## (10-14) facet of MnCl2, reaction Mn* + PMe3(g) → Mn(PMe3)* at a top Mn atom (originally bonded to 5 Cl), 1.58 nm² cell
ωB97M-V//r²SCAN+rVV10 results
remark: not checked against measurements
reaction energy of the ligand's uptake: -1.24 eV

## OH-terminated α-cristobalite SiO2(101) bearing 4.9 single Si–OH groups per square nanometer, Hf atom (in C7H10HfN; bonded to N and 6 C, and to 2 O of the surface) of the adsorbed product of the step O-Hf(C5H5)(NMe2)2* → O-Hf(C5H5)(NMeCH2)* + HNMe2 (earlier: HfCp(NMe2)3 binds at O-H and loses NMe2 as HNMe2), coverage 0.61 per nm²
r²SCAN+rVV10 results
remark: the product may have lower forms
Hf-N bond distance: 2.06 Å
shortest Hf–C bond length: 2.18 Å
distance from Hf to its farthest bonded C neighbor: 2.54 Å
shortest Hf–O bond length to the surface: 1.97 Å
longest Hf–O(surf) bond length: 2.35 Å
height h above the top non-H atom of the adsorbate-free slab: 1.3 Å

## Cl substituting for Ru at the Σ5 (210)[001] symmetric tilt grain boundary in CsCl-type RuAl, substituting for Ru 2.1 Å from the boundary plane, one solute atom per 1.19 nm²
DFT-r2SCAN results
remark: not checked against measurements
ΔE_seg from a substitutional site in bulk RuAl (negative = attractive): -0.15 eV

## electron ionization of gaseous ZrCl2(OH)2 with neutral loss of ZrCl2(OH) to leave OH⁺ and 2 free electrons
PBE0-D3(BJ)//ωB97X-D3(BJ) results
remark: not checked against measurements
thermochemical onset at 0 K: 18.20 eV